O₃ adsorbate on Ge(111) with a complete Ge–H termination layer, adsorbed as the whole molecule, 0.80 per square nanometre by r²SCAN+rVV10 (remark: at best metastable, as a reacted form is lower in r2SCAN+rVV10) → shortest adsorbate–surface O–Ge distance 1.93 Å, largest O-O bond length change upon adsorption 0.285 Å